Computed values

## Ir7Rh2 [P-31m]
PET-MAD-S 1.6 (machine-learned potential) results
c<sub>44</sub>: 165.7 GPa
VRH Poisson's ratio: 0.232
longitudinal sound velocity v<sub>l</sub> (polycrystalline): 5.066 km/s
S-wave velocity of the polycrystalline material: 2.993 km/s
θ<sub>D</sub> from the mean sound velocity: 408.1 K

## Sc2InN3 [P4/nmm], (100) surface, 9.6 Å film
DFT-HSE06 results
computed lowest direct band-gap energy E<sub>dir</sub>: 0.850 eV